amorphous In-Ga mixed oxide with a molar In-to-Ga ratio of 1:5, O atom (neighbours Ga at 1.84 Å (which has 5 O), Ga at 1.92 Å (5 O), In at 2.07 Å (5 O)), defect-free, melt-quenched sample 1, broadened by 1 eV, energy scale aligned to the experimental peak of ZnO; r2SCAN with a full core hole (remark: such values missed their lab check; a learned potential made the glass); X-ray absorption onset E_onset at the O K edge (0.25 Mb criterion) 531.91 eV; O K-edge XAS centroid (528–548 eV) 539.00 eV; location of the 1st of 3 maxima in the O K-edge absorption cross-section 534.6 eV; energy of the 2nd of 3 peaks in the O K-edge XANES 539.3 eV; hν at O K-edge XAS peak 3 of 3 542.1 eV
AlP (aluminum phosphide) (F-43m, No. 216), Cu_Al substitutional defect at a 30° Shockley partial with P core, Burgers vector 1/6⟨112⟩, line along ⟨110⟩, glide plane (111), core structure: glide set, with its core atoms paired along the line, one defect per 15.5 Å of line; DFT (r2SCAN) (remark: this method missed its lab check in Si; the clean dislocation would itself be charged; includes the potential of a charged line, which depends on the cell); binding energy to the dislocation in charge state -1 (positive = attractive) 0.95 eV
cubic Y2O3 (Ia-3), N on O's site next to N on O's site, charge +2, C2 symmetry; DFT (r2SCAN); N–N bond length at the defect 1.276 Å; net spin magnetic moment 2 μ_B
monoclinic zirconia, defect pair of a substitutional Y impurity at the Zr site and a substitutional La impurity at the Zr site (Y_Zr–La_Zr), charge -1, spin 1/2, about C1 symmetry, nucleus: Y with 7 O at 2.16 to 2.48 Å, part of the defect, 2.17 Å from the atom with the most spin; hybrid DFT (HSE06) (remark: this charge is never the stable one; the isotropic part lacks core polarization); smallest-magnitude principal component of A(⁸⁹Y) 7.03 MHz; ⁸⁹Y principal hyperfine coupling constant (intermediate in magnitude) 8.30 MHz; ⁸⁹Y hyperfine A-tensor eigenvalue of largest magnitude 8.83 MHz
V2AlC (vanadium aluminum carbide) (P63/mmc, No. 194), Hf diffusion via vacancies, occupying the Al lattice site, associated with a missing Al atom; optB86b-vdW on r2SCAN geometries (remark: not checked against measurements); solute–vacancy binding energy (positive = attractive) 0.02 eV
N_O with added H near the a-Al2O3/a-InGa3Zn2O8 interface, 6.3 Å from interface 1 on the amorphous InGa3Zn2O8 side; DFT (r2SCAN) (remark: one site in one model; shallow levels aren't counted; the passivant doesn't stay bonded at the defect; includes a wider rearrangement of the stack; a more oxidized form may be more stable); lowest-formation-energy charge state with the Fermi level at the valence band edge of amorphous InGa3Zn2O8 6 e; stable charge state with the Fermi level at the conduction band minimum of a-InGa3Zn2O8 0.00 e
oxidative addition reaction PtCl2(CO) + PH3 → PtH(PH2)Cl2(CO) in the gas phase; ωB97M-V//ωB97X-D3(BJ) (remark: this method missed its lab check on activation energies); activation enthalpy ΔH‡ at 298 K for the singlet pathway from isolated reactants -74.1 kJ mol⁻¹
bare (111)-oriented Rh, band of the Rh-N stretch of NH2 bonded to N and Rh (mixed with the skeletal bend at NH bonded to N and two Rh; one mode per cell) at the reacting site after the step N2H4 → NHNH2* + H* (N2H4 dissociates at a bond to H), 1.0 nm² surface cell; DFT (PBEsol) (remark: such values missed their lab check in r2SCAN+rVV10; the product may have lower forms); ω_harm 423 cm^-1